Computed values

When the reaction Mg(C5H5)2(g) → MgC5H5* + C5H5* (dissociative adsorption; MgC5H5 goes to the P atom and C5H5 to the Ga atom) at two bonded surface atoms (bare Ga and bare P) on GaP(110) clean surface (1.25 nm² supercell) is calculated with r²SCAN+rVV10 (remark: the saddle covers only part of the step), the transition-state Bader charge of the reacting P atom is -1.01 e, the transition-state Bader charge of the reacting Ga atom is 0.89 e and the transition-state Bader charge of the reacting Mg atom is 1.69 e.